compound & symmetry & system & method & theoretical E$_g$ [eV] \\
\hline
NiAuSnBi(11-20) surface & P3m1 & slab thickness = 6.3 Å & HSE06 & 0.00 \\